Formula & Space group & Method & Remark & Result \\
\hline
In$_{3}$Au$_{6}$BiSb$_{2}$ & P1 & DFT-r2SCAN & doubtful: the reference from which the result counts may be unsound & ΔE$_{mix}$ vs. Pm InAu$_{2}$Sb and Pm InAu$_{2}$Bi -0.411 meV per atom \\
WC-type ZrSe & - & PET-OMAD-S (machine-learned potential) & - & V/N 19.4 Å³ per atom \\
gallium antimonide & R$\bar{3}$m & DFT-PBEsol & - & density of electronic states g(E) within roughly 0.2 eV on either side of the Fermi level 0.045 states/eV per atom \\
Ta$_{10}$MoW & P$\bar{1}$ & HISS & - & theoretical E$_{g}$ 0.00 eV \\